DFT results

corundum (Al$_{2}$O$_{3}$), F substitutional on O paired with a N substitutional on O (F$_{\mathrm{O}}$–N$_{\mathrm{O}}$), charge -1, spin 1/2, about C1 symmetry, nucleus: O with 4 Al at 1.86 to 1.90 Å, 1.87 Å from the atom with the most spin by PBEsol on HSE06 geometries (remark: this charge is never the stable one) -> isotropic ¹⁷O hyperfine coupling a -96.9 MHz, axial ¹⁷O hyperfine coupling b (A∥ = a + 2b) -4.91 MHz, net spin on the atom (in its Voronoi cell) 0.049 electrons
freestanding Hf$_{0.5}$Zr$_{0.5}$O$_{2}$ membrane with (001) faces and 6 cation layers, derived from the polar oIII polymorph (Pca2_1), 1 × (H⁺ attached to the negative side, Cl⁻ to the positive side) per 26 Å² cell, Hf and Zr occupying alternate planes, polar along c by one-shot HSE06 on r²SCAN+rVV10 orbitals and geometries (remark: not checked against measurements; rough, as the bare film leaves this phase) -> energy change from the bare film (per pair of charges put on the faces, taking up HCl, negative if favorable) -0.695 eV
hydroxylated (111)-oriented slab of bixbyite Y$_{2}$O$_{3}$ with 3.1 bridged OH groups per nm², surface Y atom (bonded to 5 O, and to O of the adsorbate; 1.5 Å below the adsorbate-free surface's top heavy atom; one of 2 alike) beside reacted acetic acid (split into C2H3O2 (on Y) and H (on O)), areal coverage of 0.52 per square nanometer by r²SCAN+rVV10 (remark: other products may be lower) -> shortest bond length Y-O 2.17 Å, longest bond length Y-O 2.48 Å, bond length Y-O (to the adsorbate) 2.39 Å
the reaction CH2CHCH* → CH2CHC* + H* on Pt(111) by optB88-vdW//rev-vdW-DF2 (remark: the same calculation in rev-vdW-DF2 missed its lab check) -> activation barrier from the adsorbed reactant 0.59 eV
nitrogen on the oxygen site near the interface of a-HfO$_{2}$ on a-InGa$_{3}$Zn$_{2}$O$_{8}$, interface 1, depth 0.1 Å into a-InGa$_{3}$Zn$_{2}$O$_{8}$, CN(Hf) = 2, CN(In) = 1 by DFT-HSE06 (remark: one site in one model; the glass itself may hold the carrier; includes a wider rearrangement of the stack; not converged with the cell's size; this method missed its lab check; includes rebonding) -> vertical level above valence band of amorphous InGa3Zn2O8 (charge +5 to +4) 3.68 eV, relaxation energy after the vertical transition (charge +5 to +4) 1.72 eV, vertical level above valence band of amorphous InGa3Zn2O8 (charge +4 to +5) 0.57 eV, relaxation energy after the vertical transition (charge +4 to +5) 1.38 eV, mass-weighted displacement ΔQ between the charge states (+5/+4) 7.2 amu^½ Å
5-atom bismuth cluster on the (111) surface of aluminum, most stable three-dimensional or standing geometry by r²SCAN+rVV10 -> shortest Bi-Bi distance within the cluster 3.01 Å, shortest distance to a surface Al atom 2.78 Å, net Hirshfeld spin moment on the cluster 0.0 μB, adhesion energy against the free cluster frozen in this shape (positive if bound) 7.24 eV
solid Pr(C5H4SiMe3)3 (C5H4SiMe3 has SMILES C[Si](C)(C)c1cc[cH-]c1), Pbca molecular crystal, 8 f.u. per primitive cell by rev-vdW-DF2 (remark: this method missed its lab check on differences between like compounds; this functional's sublimation energies depend on the pseudopotentials) -> static sublimation energy (no vibrations) 152.2 kJ/mol, sublimation enthalpy at 298 K (estimated as the static energy minus 2RT) 147.2 kJ/mol, energy to separate the crystal into unrelaxed molecules 165.4 kJ/mol, energy change of a free molecule on relaxing from its shape in the crystal -13.3 kJ/mol
amorphous In-Ga-Zn-O (In:Ga:Zn = 1:2:1), O atom (neighbours Zn at 1.93 Å (which has 4 O), Ga at 1.96 Å (4 O), In at 2.14 Å (5 O), In at 2.58 Å (6 O); 2.04 Å from the defect) at an O vacancy with one H 3.9 Å away (charge -1; as H on metal; the missing O was bonded to 1 In, 2 Ga and 1 Zn; the metals nearest to the vacant site are Ga at 1.8 Å, In at 2.0 Å, In at 2.2 Å, Zn at 2.5 Å and In at 3.2 Å) by LAK on r²SCAN geometries (remark: such values missed their lab check; a learned potential made the glass; the structure isn't a minimum in HSE06; metals trap two of the electrons, and in HSE06 such forms are almost never as stable as charge +1) -> quadrupole coupling C_Q of ¹⁷O 3.41 MHz, field-gradient asymmetry η 0.70
amorphous Ga-Zn oxide (Ga:Zn = 1:1), O atom (bonded to 2 Ga and 2 Zn; to 2 Ga and 1 Zn without the defect; 3.09 Å from the defect) at interstitial H (charge -1; as a hydroxyl; nearest metals Ga at 2.5 Å, Ga at 2.6 Å, Zn at 2.6 Å, Zn at 2.9 Å and Zn at 3.4 Å) by DFT-r2SCAN (remark: such values missed their lab check; a learned potential made the glass; metals trap two of the electrons; includes a lasting rearrangement of the glass) -> quadrupole coupling C_Q of ¹⁷O 1.58 MHz, field-gradient asymmetry η 0.71
•In≡P2O dangling bond with an added F, near the Al$_{2}$O$_{3}$/InP(001) interface with In termination, site in InP, distance to interface 2 = 0.3 Å, lower (001) face terminated by cations, next to Al$_{2}$O$_{3}$ by HISS (remark: one site in one model; the site was built around H, so may be tight; a lower structure may be missing; the passivant also bonds to other atoms; not checked against measurements) -> binding energy (positive if bound) relative to a free F atom (charge 0 before and after) 5.71 eV
reaction Ru(CH2CHCHCH2)(PhEt)* → Ru(cyclo[C(CHCH3)CHCHCHCHCH])(CH2CHCHCH2)* + H* on Ru(0001) precovered with 7.5 O per nm², 1.59 nm² cell, PhEt: ethylbenzene by optB88-vdW//rev-vdW-DF2 (remark: the same calculation in rev-vdW-DF2 missed its lab check on clean surfaces' barriers; an adsorbate's ring lies on the surface, and has nearly left its metal; an adsorbed state may be short-lived) -> activation barrier from the adsorbed reactant 0.41 eV
zinc-blende GeSi, Ir substitutional on Si (Ir$_{\mathrm{Si}}$), ordered model, q = +1, n$_{def}$ = 1×10²⁰ cm⁻³, T = 300 K, BTE-RTA without phonon-carrier scattering by PBEsol (partly with r²SCAN force constants) + T-matrix and Boltzmann transport (remark: the same calculation in r2SCAN missed its lab check on dopants that give free carriers; from a small supercell, whose images affect the defect strongly; the real, disordered material conducts heat much less well) -> phonon frequency (below which 50% of the heat is carried) 1.3 THz, phonon mean free path (below which 50% of the heat is carried) 210 nm
amorphous In-Ga-Zn-O (In:Ga:Zn = 4:1:1), In atom (bonded to 5 O at 2.08 to 2.17 Å), quenched structure 5, no defects by r²SCAN with semicore states (remark: such values missed their lab check, which had only other elements; a learned potential made the glass) -> quadrupole coupling C_Q of ¹¹⁵In 423 MHz
clean monoclinic WO$_{3}$(001) surface after O-to-S exchange at 0.9 sites per nm², reaction O(surface) + 1/2 S2(g) → S(surface) + 1/2 O2(g), in-plane supercell area: 1.08 nm2 by r²SCAN+rVV10 (remark: not checked against measurements) -> mean reaction energy (from zero up to this coverage) 1.78 eV
beta-Ga$_{2}$O$_{3}$, Fe substitutional on Ga paired with a Li substitutional on Ga (Fe$_{\mathrm{Ga}}$–Li$_{\mathrm{Ga}}$), ground-state configuration in each charge state by DFT-HSE06 (remark: the supercell may bias an open shell's anisotropy; not checked against measurements) -> change in formation energy at a hydrostatic volume change of -1.5% (charge -1, Fermi level at the valence band top) -3 meV, change in formation energy at a hydrostatic volume change of +1.5% (charge -1, Fermi level at the valence band top) -8 meV, change in formation energy at -2% biaxial strain in the (001) plane (charge -1, Fermi level at the valence band top) -70 meV, change in formation energy at +2% biaxial strain in the (001) plane (charge -1, Fermi level at the valence band top) -88 meV, change in formation energy at -1% strain under uniaxial stress along [100] (charge -1, Fermi level at the valence band top) 4 meV, change in formation energy at +1% strain under uniaxial stress along [100] (charge -1, Fermi level at the valence band top) -15 meV
splitting of chemisorbed AlH(CH$_{2}$CHCH$_{2}$) into adsorbed Al(CH$_{2}$CHCH$_{2}$) and a hydrogen adatom on Al-terminated Ni$_{2}$Al$_{3}$(10$\bar{1}$1) by RPBE//rev-vdW-DF2 (remark: this method puts whole depositions too far uphill) -> reaction energy (each species adsorbed separately) 0.09 eV
HfO$_{2}$/GaN(0001) interface with a nearby nitrogen vacancy, interface 1: Ga-polar GaN(0001) against HfO$_{2}$, site 1.5 Å into GaN with 4 Ga neighbours by TASK (remark: one site in one model; one charge is only metastable; the defect moves or rebonds away from this site; includes a wider rearrangement of the stack; the same calculation in HSE06 missed its lab check) -> transition level above valence band of GaN (+1/0) 4.51 eV, transition level above valence band of GaN (+1/-1) 3.35 eV
2H-WSe2 in P63/mmc, Mo on W's site next to P on Se's site, 2H polytype, at the measured lattice, charge -1, Cs symmetry, local vibrational mode: the 2nd highest of 4 by DFT-r2SCAN -> share of the mode's kinetic energy (on the defect's P) 0.83, share of the mode's kinetic energy (on a Mo 2.44 Å from the defect's P) 0.07, share of the mode's kinetic energy (on a W 2.43 Å from the defect's P, the higher in share of 2 such) 0.06, share of the mode's kinetic energy (on a W 2.43 Å from the defect's P, the lower in share of 2 such) 0.02, angle of the motion from the c axis (for the defect's P) 88 degrees
bare Au(111), ordered monolayer of the alcohol C10H5F17O (R-OH → RO* + ½ H2, R = 1H,1H,2H,2H-perfluorodecyl), 2.29 molecules per nm², 1 per cell by BEEF-vdW on rev-vdW-DF2 geometries (remark: this kind of calculation missed its lab check; such changes were mostly too negative; without the herringbone reconstruction) -> change in work function on coating 0.53 eV
cubic In$_{2}$O$_{3}$, N substitutional on O paired with a Zn substitutional on In (N$_{\mathrm{O}}$–Zn$_{\mathrm{In}}$), q = -1, point group C1 by PBEsol at r²SCAN's lattice -> mean distance from N to 3 In neighbours (for the defect's N) 2.143 Å
gas-phase reaction Hf(CH3O)3Cp + SiH(OSiH3)3 → HfH(CH3O)2Cp + Si(OCH3)(OSiH3)3, second reactant: a molecular model of a hydride; surface modeled: silica by r²SCAN-D4//ωB97X-D3(BJ) (remark: not checked against measurements) -> reaction enthalpy at 298 K 32.3 kJ/mol
P on N's site beside a vacancy of N in free-standing monolayer h-BN by DFT-HSE06 (remark: the conduction band edge is a weakly bound state; such values missed their lab check) -> transition level below conduction band (+1/0) 3.94 eV, transition level below conduction band (0/-1) 1.71 eV
Al(CH$_{3}$)$_{2}$Cl* → Al(CH$_{3}$)$_{2}$* + Cl* step on Al-terminated Al$_{3}$Ti(110) at a CH$_{3}$ precoverage of 8.6 nm⁻², periodic surface cell of 1.4 square nanometres by optB88-vdW//rev-vdW-DF2 (remark: the same calculation in rev-vdW-DF2 missed its lab check on clean surfaces' barriers; the layer has a lower arrangement that the search missed; the saddle has no imaginary mode on a rigid slab; the surface itself rearranges; the layer rearranges into a lower form than its reference; the layer is metastable; a reactant or product has no intact minimum; the clean surface's value is doubtful) -> energy of the transition state less that on the clean surface, both relative to the gas 3.81 eV
Si-H oxidation in Si(OSiH$_{3}$)$_{2}$(SiH$_{3}$)-H by H$_{2}$O$_{2}$ with NH$_{3}$ in water (Si native oxide cluster model), 3 additional explicit water molecules, 1 M preassociated etchant, stepwise oxidation by ωB97M-V/SMD//B3LYP-D4 (remark: this method missed its lab check; probably too high, as this functional overestimates saddles with a long O-O bond) -> Gibbs energy barrier at 25 °C (largest rise from the reactants or any minimum reached first) 82.8 kJ/mol, log10 of the Eyring rate per bond in s⁻¹ (25 °C, 1 mol/L of preassociated etchant) -1.7
slab model of the cubic HfO$_{2}$ (100) surface (Fm-3m, free-standing, 6 cation layers), double-sided H$_{2}$O adsorption, 2 per side per 25 Å² cell by r²SCAN+rVV10 (remark: not checked against measurements; the film left that phase as it relaxed, and what it became depends on the search; sensitive to the arrangement of H) -> effective coordination number in cation layer 1 (counted from the face with the higher vacuum level) 6.8, effective coordination number in cation layer 2 (counted from the face with the higher vacuum level) 6.8, effective coordination number in cation layer 3 (counted from the face with the higher vacuum level) 6.8, effective coordination number in cation layer 4 (counted from the face with the higher vacuum level) 6.8, effective coordination number in cation layer 5 (counted from the face with the higher vacuum level) 6.7, effective coordination number in cation layer 6 (counted from the face with the higher vacuum level) 6.5
a-Ga-Zn-O (cation ratio Ga:Zn = 2:1), Zn atom (neighbours O at 1.90, 1.98 and 2.04 Å; H at 1.72 Å; nearest metal Ga at 2.91 Å; 1.72 Å from the defect) at interstitial H (charge -1; as H on metal; nearest metals Zn at 1.7 Å, Zn at 1.7 Å, Ga at 2.5 Å, Ga at 3.1 Å and Ga at 3.3 Å) by DFT-r2SCAN (remark: not checked against measurements; a learned potential made the glass; usually not the lowest form at this charge; includes a lasting rearrangement of the glass; without the cell's charged background, about 0.2 eV higher per unit of positive charge; with the core hole its sign may differ) -> initial-state Zn 1s binding-energy shift (relative to its element's mean in the defect-free film) 0.40 eV, initial-state Zn 1s binding-energy shift (relative to the same atom without the defect) 0.25 eV
Ta monomer at an A step (square microfacet) on Re(0001) by transition-state theory on RPBE with r²SCAN+rVV10's prefactor (remark: the same calculation in r2SCAN+rVV10 missed its lab check on barriers) -> rate per path of hopping along the step's foot (25 °C) 280 s⁻¹, rate per path of hopping along the step's foot (100 °C) 29000 s⁻¹, rate per path of hopping along the step's foot (250 °C) 5.7e+06 s⁻¹, rate per path of hopping along the step's foot (400 °C) 1.1e+08 s⁻¹
α-cristobalite SiO2(101) with 4.9 single silanols per nm², band of the C-H stretch of CH2 bonded to C and N (the higher in wavenumber of 2 such; one mode per cell) at the reacting site before the step O-Hf(NEtMe)(OH)2* + H2O → O-Hf(OH)3* + HNEtMe (earlier: Hf(NEtMe)4 binds at O-H and loses NEtMe as HNEtMe, then H2O replaces the grafted group's NEtMe with OH, releasing HNEtMe (twice)), 1.6 nm² cell by r²SCAN+rVV10 (remark: not checked against measurements) -> infrared intensity (per cell, field normal to the surface) 0.7 km/mol
gaseous Zr(NCO)(NMe2)3⁻, doublet, anion of: tris(dimethylamido)(isocyanato)zirconium by ωB97X-D3(BJ) -> zero-point energy 6.912 eV
ZnO, Bi substitutional on Zn (Bi$_{\mathrm{Zn}}$), charge +2, spin 1/2, about C3v symmetry, nucleus: O with 4 Zn at 1.98 to 2.07 Å, 3.16 Å from the atom with the most spin by DFT-HSE06 -> principal ¹⁷O hyperfine value (smallest in size) -0.75 MHz, principal ¹⁷O hyperfine value (middle in size) -0.75 MHz, principal ¹⁷O hyperfine value (largest in size) -7.34 MHz, core-polarization part of the isotropic ¹⁷O hyperfine coupling 1.56 MHz
H-covered Si(110) with one H adsorbed on each first-layer Si atom, one impact of a neutral 25 eV Ar atom, incident at 0° to the surface normal, trajectory 1.30 Å from H (height 1.2 Å above the top) and 1.31 Å from a top-level Si, 0 K slab, depth zero at the host's highest atom and increasing inward by r²SCAN molecular dynamics (remark: one trajectory, not a mean) -> kinetic energy of the slab (at 42.4 fs) 4.77 eV, kinetic energy of the slab (at 50.9 fs) 4.90 eV, kinetic energy of the slab (at 61.2 fs) 6.21 eV, kinetic energy of the slab (at 102.8 fs) 6.06 eV, kinetic energy of the slab (at 207.5 fs) 6.21 eV, kinetic energy of the slab (at 304.3 fs) 7.92 eV
substitutional Ru at the Si site 3.3 Å below the Ni/Si-terminated NiSi(010) surface, shortest axis b, longest axis c by r²SCAN+rVV10 on rescaled rev-vdW-DF2 geometries (remark: the same calculation in rev-vdW-DF2 missed its lab check on pure metals) -> substitution energy (Ru taken from solid Ru, Si returned to solid Si) 1.69 eV, segregation energy (from the like site 5.0 Å deep, negative if this site is favored) -1.17 eV